a-SiC:H with 42 at.% H (modeled as Si40C44H60), one H2 molecule, at one cell's lowest site, centred 2.15 Å from the nearest atom of the undisturbed glass, closest contact H to H 2.08 Å; PBE0-D3(BJ) on r2SCAN+rVV10 geometries (remark: not checked against measurements; the glass is a bond-switching model); incorporation energy E_inc (free-gas reference, negative means bound) -0.06 eV
Ti (space group P63/mmc), silver on a lattice site; RPBE on r2SCAN geometries (remark: not checked against measurements); dissolution energy of Ag, referenced to bulk Ag 0.29 eV
Co interstitial in a-Al2O3, charge +3, Fermi level at mid-gap, mean over cells' lowest sites; DD-PBE0 on r2SCAN geometries (remark: not checked against measurements; a learned potential made the glass; an electronic state is unsure); dissolution energy with respect to a free Co atom -1.41 eV
a-SiO2 (1 OH per 6 Si, Si36O75H6 supercell), one Ne atom, at one cell's lowest site, centred 3.01 Å from the nearest atom of the undisturbed glass, closest contact Ne to H 3.01 Å; rev-vdW-DF2 on r2SCAN+rVV10 geometries (remark: not checked against measurements; the glass is a bond-switching model); incorporation energy E_inc (free-gas reference, negative means bound) -0.11 eV
AlN glass, one Ne atom, at one cell's lowest site, centred 2.34 Å from the nearest atom of the undisturbed glass, closest contact Ne to Al 2.41 Å; r2SCAN+rVV10 (remark: not checked against measurements; a learned potential made the glass); incorporation energy E_inc (free-gas reference, negative means bound) 1.16 eV; zero-point energy correction to the solution energy 0.05 eV
HfSiO4 glass, one N2 molecule, at one cell's lowest site, centred 2.59 Å from the nearest atom of the undisturbed glass, closest contact N to O 2.65 Å; rev-vdW-DF2 on r2SCAN+rVV10 geometries (remark: not checked against measurements; a learned potential made the glass); incorporation energy E_inc (free-gas reference, negative means bound) 0.08 eV
interstitial Ca atom in a-SiOₓ (x = 1.5), charge +2, Fermi level at mid-gap, mean over cells' lowest sites; r2SCAN (remark: not checked against measurements; the glass is a bond-switching model; the glass settled further in some cells); dissolution energy relative to bulk Ca -0.31 eV; dissolution energy with respect to a free Ca atom -2.42 eV
SiO2 glass, one CO2 molecule, at one cell's lowest site, centred 3.09 Å from the nearest atom of the undisturbed glass, closest contact C to O 3.06 Å; PBE0-D3(BJ) on r2SCAN+rVV10 geometries (remark: not checked against measurements; a learned potential made the glass); incorporation energy E_inc (free-gas reference, negative means bound) -0.42 eV
TiAlN2 (space group I41/amd), platinum at the aluminum position, an ordered alloy; r2SCAN (remark: not checked against measurements); heat of solution of platinum (references: bulk Pt and bulk Al) 5.84 eV
interstitial Ga atom in a-SiOₓ (x = 1.5), charge +3, Fermi level at mid-gap, mean over cells' lowest sites; DD-PBE0 on r2SCAN geometries (remark: not checked against measurements; the glass is a bond-switching model); dissolution energy with respect to a free Ga atom 3.94 eV
a-Si:H with 10 at.% H (H12Si108 model), one CO2 molecule, at one cell's lowest site, centred 2.11 Å from the nearest atom of the undisturbed glass, closest contact O to H 2.26 Å; rev-vdW-DF2 on r2SCAN+rVV10 geometries (remark: not checked against measurements; a learned potential made the glass; for the intact gas, which may also react with the glass); incorporation energy E_inc (free-gas reference, negative means bound) 0.18 eV
non-crystalline sp² BN, one N2 molecule, at one cell's lowest site, centred 3.13 Å from the nearest atom of the undisturbed glass, closest contact N to B 2.97 Å; PBE0-D3(BJ) on r2SCAN+rVV10 geometries (remark: not checked against measurements; the glass is a bond-switching model; for the intact gas, which may also react with the glass); incorporation energy E_inc (free-gas reference, negative means bound) -0.24 eV
Si22C22O33H66 model of organosilicate glass (SiCOH) with a methyl-to-silicon ratio of 1, one HCl molecule, at one cell's lowest site, centred 2.51 Å from the nearest atom of the undisturbed glass, closest contact H to O 1.82 Å; r2SCAN on r2SCAN+rVV10 geometries (remark: not checked against measurements; the glass is a bond-switching model); incorporation energy E_inc (free-gas reference, negative means bound) -0.21 eV
CuAl2 (space group I4/mcm), Ti on Al's site; optB86b-vdW on r2SCAN geometries (remark: not checked against measurements); heat of solution of titanium (references: bulk Ti and bulk Al) -0.20 eV
NiAl (space group Pm-3m), sodium at the nickel position, rich limits set by the pure elements or spontaneous vacancies, ignoring other compounds; PBEsol on r2SCAN geometries (remark: not checked against measurements); defect formation energy of dissolved Na, Ni-rich chemical potentials, bulk Na reference 3.37 eV; defect formation energy of dissolved Na, Al-rich chemical potentials, bulk Na reference 2.25 eV
Co interstitial in a-HfO2, charge -1, Fermi level at mid-gap, mean over cells' lowest sites; r2SCAN (remark: not checked against measurements; a learned potential made the glass; the glass settled further in some cells); dissolution energy relative to bulk Co 3.39 eV; dissolution energy with respect to a free Co atom -1.23 eV
an extra Mg atom in amorphous W2N, relaxed from the largest voids, mean over sites; r2SCAN (remark: not checked against measurements; a learned potential made the glass; the glass settled further at some sites); dissolution energy relative to bulk Mg -0.35 eV
WSi2 (space group I4/mmm), V_W–B complex, B next to 4 Si and 3 W, including the vacancy's formation, B taken from B2H6 with release of H2, removed W referred to the pure element; r2SCAN (remark: not checked against measurements; vacancy energies converge slowly with the cell's size in this crystal); solution energy without ZPE correction 5.30 eV; heat of solution with zero-point correction 4.97 eV
Na interstitial in a-Na2Si2O5, charge +1, Fermi level at mid-gap, mean over cells' lowest sites; DD-PBE0 on r2SCAN geometries (remark: not checked against measurements; a learned potential made the glass); dissolution energy with respect to a free Na atom -2.85 eV
NiSi (space group Pnma), silver at the silicon position, rich limits set by the pure elements or spontaneous vacancies, ignoring other compounds; PBEsol on r2SCAN geometries (remark: not checked against measurements); defect formation energy of dissolved Ag, Ni-rich chemical potentials, bulk Ag reference 0.80 eV; defect formation energy of dissolved Ag, Si-rich chemical potentials, bulk Ag reference 1.98 eV
methyl-terminated OSG (SiCOH) with Me/Si ≈ 0.33 (Si30C10O55H30 cell), one Ne atom, at one cell's lowest site, centred 2.94 Å from the nearest atom of the undisturbed glass, closest contact Ne to H 2.95 Å; r2SCAN+rVV10 (remark: not checked against measurements; the glass is a bond-switching model); incorporation energy E_inc (free-gas reference, negative means bound) -0.14 eV; zero-point energy correction to the solution energy 0.01 eV
In interstitial in hydrogenated amorphous silicon nitride (a-SiN:H, 20 at.% H), charge 0, mean over cells' lowest sites; DD-PBE0 on r2SCAN geometries (remark: not checked against measurements; the glass is a bond-switching model; the guest binds to a flaw of the glass in some cells); dissolution energy with respect to a free In atom -0.20 eV
amorphous Ta2O5, one H2 molecule, at one cell's lowest site, centred 2.66 Å from the nearest atom of the undisturbed glass, closest contact H to O 2.41 Å; PBE0-D3(BJ) on r2SCAN+rVV10 geometries (remark: not checked against measurements; a learned potential made the glass); incorporation energy E_inc (free-gas reference, negative means bound) -0.17 eV
amorphous Si3N4, one Ar atom, at one cell's lowest site, centred 2.66 Å from the nearest atom of the undisturbed glass, closest contact Ar to N 2.79 Å; rev-vdW-DF2 on r2SCAN+rVV10 geometries (remark: not checked against measurements; a learned potential made the glass); incorporation energy E_inc (free-gas reference, negative means bound) 1.02 eV